Calculated properties

O(2×1)/Mo(110) with threefold-hollow adsorption at θ_O = 0.5, Ti atom (in C9H21O3Ti; bonded to 3 O, and to 2 O of the surface) of reacted Ti(OiPr)4 (split into C9H21O3Ti (on Mo and O) and C3H7O (on Mo)), coverage 0.55 per nm²
functional: r2SCAN+rVV10
remark: other products may be lower
smallest bonded Ti–O distance: 1.77 Å
maximum bond distance r_max(Ti–O): 1.98 Å
minimum adsorbate–substrate bond length d(Ti–O): 2.00 Å
longest Ti–O bond length to the surface: 2.07 Å
height above the topmost non-hydrogen atom of the adsorbate-free surface: 1.5 Å

Ge(100)-(2×1), with one OH and one H on each dimer, and every OH on the same side of the row, Ti atom (in C9H21O3Ti; bonded to 3 O, and to O of the surface) of the adsorbed product of the step O-H* + Ti(OiPr)4 → O-Ti(OiPr)3* + iPrOH, coverage 0.78 per nm²
functional: r2SCAN+rVV10
remark: the product may have lower forms
smallest bonded Ti–O distance: 1.79 Å
maximum bond distance r_max(Ti–O): 1.84 Å
bond length between adsorbate Ti and surface O: 1.81 Å
height above the topmost non-hydrogen atom of the adsorbate-free surface: 1.5 Å

OH-terminated anatase TiO2(001) (4.7 terminal OH nm⁻²), surface Ti atom (bonded to 6 O; 1.4 Å below the adsorbate-free surface's top heavy atom) beside intact adsorbed HfCl4, coverage 0.78 per nm²
functional: r2SCAN+rVV10
remark: the real surface's full reconstruction is left out
smallest bonded Ti–O distance: 1.77 Å
maximum bond distance r_max(Ti–O): 2.24 Å